Calculated properties

FeZr6As2 [P31m, #157], Ga-for-As substitution (Ga_As), substituted fraction x = 1/6 / DFT (r2SCAN) / ΔE_sub: 1.7 eV
CaCsSbCl6 [P312, #149], (11-20) face, 10.5 Å thin film / PBEsol+D3(BJ) / calculated energy band gap: 3.1 eV
RbH3O2 [Cc], Se substituting for O (3-fold site), 1 in 12 / DFT (r2SCAN) / ΔE_sub: 2.3 eV
Ga3ZnPt4La2 [P-4m2, #115], neutral Pt vacancy defect (Vac_Pt) (site 3 of 3), 30 atoms per supercell / DFT-PBEsol / near-Fermi-level density of states (DOS, window half-width ≈ 0.4 eV): 0.615 states/eV per atom
ZnAg2Ca3 [P4/mmm, #123], (101) face, 10.3 Å thin film / r2SCAN+SOC / E_vac − E_F: 3.1 eV
Ti8C3N2 [C2/m, #12], (110) face, 15.4 Å thin film / DFT (LDA) / near-Fermi-level density of states (DOS, window half-width ≈ 0.2 eV): 0.745 states/eV per atom
Ca2PbBr6 [C2/m], sheet, 2 layers / rVV10 / valence band maximum below the vacuum level: 7.1 eV
Zr3ScY2N6 [C2/m, #12], neutral N vacancy defect (Vac_N) (site 2 of 2), relative to the pure elements, supercell of 36 atoms / DFT-PBEsol / E_f: 3.8 eV
Li14P2N6O3 [P-3, #147], neutral N vacancy defect (Vac_N), relative to the pure elements, supercell of 25 atoms / DFT-PBEsol / E_f: 4.3 eV
IrCo4Al5 [Cmmm] / PET-OMat-S (machine-learned potential) / bulk modulus B_0: 184 GPa
FeKF3 [Pm-3m, #221], Sr-for-K substitution (Sr_K), substituted fraction x = 1/8 / DFT (r2SCAN) (remark: doubtful: the cells may be in different spin or electronic states, so their differences needn't come from the stated change) / near-Fermi-level density of states (DOS, window half-width ≈ 0.4 eV): 0.279 states/eV per atom
GeSi3C3Sn [Amm2, #38] / DFT (LDA) / near-Fermi-level density of states (DOS, window half-width ≈ 0.2 eV): 0.096 states/eV per atom
Zn4Au2Zr3, slab cut parallel to the (001) plane, approximately 14 Å in thickness, {10-11}-oriented with respect to the parent hexagonal axes / HSE12s / E_vac − E_F: 4.2 eV
PbGaZn4Ag2Ba2 [C2, #5] / DFT (r2SCAN) / average distance d_avg from Ga to the 5 nearest atoms: 2.603 Å / average distance d_avg from Pb to the 5 nearest atoms: 2.927 Å
Sc5AsTe5 [C2/m], Lu substituting for Sc (site 3 of 3), 1 in 20 / WC (remark: doubtful: it includes the strain energy of another functional's geometry) / ΔE_sub: 0.0 eV
Hf2Ge [P-62m, #189], neutral H in an interstitial position (H_i), supercell of 27 atoms, under germanium-rich conditions / DFT-PBEsol / E_f: -0.7 eV
Cd2KF5 [Immm, #71], (100) face, 5.2 Å thin film / DFT (r2SCAN) / valence band maximum below the vacuum level: 7.1 eV
TiCuGe [P6_3mc, #186] / SOGGA / near-Fermi-level density of states (DOS, window half-width ≈ 0.4 eV): 0.526 states/eV per atom
HfNb2Si2, (100) film, about 10 Å thick (on the ordered crystal's own axes) / vdW-DF-cx / calculated energy band gap: 0.0 eV
Sn3CeS8 [Pm-3m, #221] / DFT-PBEsol / near-Fermi-level density of states (DOS, window half-width ≈ 0.4 eV): 0.853 states/eV per atom
La4Mg3Ge [P4/mmm, #123] / DFT (r2SCAN) / near-Fermi-level density of states (DOS, window half-width ≈ 0.2 eV): 0.939 states/eV per atom
MgS [Cmc2_1, #36] / DFT-PBEsol / elastic Debye temperature θ_D: 347.9 K
RbCl2F [Cm, #8] / HISS (remark: doubtful) / hole effective mass (harmonic mean over directions): 4.608 m_e
CrTi2CN2 [Immm, #71], (010) face, 8.3 Å thin film / DFT-PBEsol / magnetic moment per atom: 0.4 μB per atom
PdHfSi [Pnma, #62], Sc-for-Hf substitution (Sc_Hf), substituted fraction x = 1/8 / GAM / calculated energy gap between occupied and unoccupied states: 0.000 eV
CuBaSi [P-6m2, #187], (11-20) face, 8.2 Å thin film / DFT (r2SCAN) / specific surface energy: 0.8 J/m2
Bi2Sr3BaS [I4mm, #107] / SOGGA / volume per atom: 38 Å3/atom
juangodoyite CuNa2C2O6, Mn-for-Na substitution (Mn_Na), substituted fraction x = 1/8 / DFT (r2SCAN) (remark: doubtful: the moment doesn't fit the electron count, so bands are partly filled on this k-mesh) / cell spin magnetic moment: 7.466 μ_B / largest local magnetic moment (spin contribution): 4.556 μ_B
VCo2Si2 [I4/mmm, #139] / r2SCAN+rVV10 / near-Fermi-level density of states (DOS, window half-width ≈ 0.4 eV): 0.690 states/eV per atom
Ag3Hg2In3Te6Se2 [P1] / DFT-PBEsol / Ag3Hg2In3Te8–Ag3Hg2In3Se8 mixing energy (P-4 endmembers as reference): 8.200 meV per atom
Ti8PdSi2Sb4 [C2], neutral Si vacancy, 30-atom cell, from the pure elements / DFT (r2SCAN) / E_f: 4.2 eV
AlAg2BO4 [I-4, #82] / DFT-PBEsol / Hill-averaged shear modulus G_H: 39.44 GPa / Young's modulus (Voigt–Reuss–Hill average): 109.3 GPa / second-order elastic constant C11: 226.2 GPa / second-order elastic constant C12: 123.2 GPa / second-order elastic constant C13: 138.2 GPa